{"formula": "WTi2V2C5", "sg": "R3m", "case": "+1.6% biaxial strain in the (0001) plane", "xc": "GGA-PBE", "density of states within about 0.2 eV of the Fermi energy [states/eV per atom]": 0.361, "total energy per atom referenced to zero strain [meV atom⁻¹]": 9.001, "mean in-plane stress (negative in compression) [GPa]": 9.100}
{"formula": "L10 TaIr", "xc": "PW91", "density of states within about 0.2 eV of the Fermi energy [states/eV per atom]": 0.745, "mean Fermi speed [10⁵ m/s]": 6.281}
{"formula": "orthorhombic PtNiGe2", "sg": "Pmc2_1", "case": "-2% uniaxial strain along [001]", "xc": "GGA-PBE", "density of states within about 0.2 eV of the Fermi energy [states/eV per atom]": 0.317, "total energy per atom referenced to zero strain [meV atom⁻¹]": 2.723, "σ (uniaxial, tension positive) [GPa]": -2.849}
{"formula": "tetragonal Bi2FeAlO6", "sg": "P4/mmm", "xc": "SCAN", "density of states within about 0.2 eV of the Fermi energy [states/eV per atom]": 0.130, "spin polarisation near the Fermi level [%]": -28.47}
{"formula": "tetragonal TiCoNiAl", "sg": "P4mm", "xc": "GGA-PBE", "density of states within about 0.2 eV of the Fermi energy [states/eV per atom]": 0.799, "mean Fermi speed [10⁵ m/s]": 2.616, "spin polarisation near the Fermi level [%]": 9.05, "maximum local spin moment [μ_B]": 0.698, "Drude ħω_p (rms average over x, y and z) [eV]": 3.864, "unscreened plasma energy in the basal plane [eV]": 3.940}
{"formula": "hexagonal tungsten mononitride", "sg": "P6_3mc", "xc": "DFT-LDA", "density of states within about 0.2 eV of the Fermi energy [states/eV per atom]": 0.696, "mean Fermi speed [10⁵ m/s]": 3.899}
{"formula": "orthorhombic PdNiGeSi", "sg": "Pmn2_1", "case": "+3% biaxial strain in the (001) plane", "xc": "TPSS", "density of states within about 0.2 eV of the Fermi energy [states/eV per atom]": 0.272, "total energy per atom referenced to zero strain [meV atom⁻¹]": 16.55, "mean in-plane stress (negative in compression) [GPa]": 5.723}
{"formula": "TaWMoP3", "sg": "Amm2", "xc": "GGA-PBE", "density of states within about 0.2 eV of the Fermi energy [states/eV per atom]": 0.418}
{"formula": "rhombohedral Co2Ni3Cu2", "sg": "R3m", "case": "-3% biaxial strain in the (0001) plane, other dimensions held", "xc": "AM05", "density of states within about 0.2 eV of the Fermi energy [states/eV per atom]": 0.967, "spin polarisation near the Fermi level [%]": -61.97, "maximum local spin moment [μ_B]": 1.658}
{"formula": "orthorhombic SrPb", "sg": "Cmcm", "xc": "r²SCAN", "density of states within about 0.2 eV of the Fermi energy [states/eV per atom]": 0.356}
{"formula": "tetragonal ReTcO6", "sg": "P4/mmm", "xc": "PW91", "density of states within about 0.2 eV of the Fermi energy [states/eV per atom]": 0.253}
{"formula": "trigonal MoZr2N3", "sg": "P-3m1", "xc": "r²SCAN", "density of states within about 0.2 eV of the Fermi energy [states/eV per atom]": 0.471}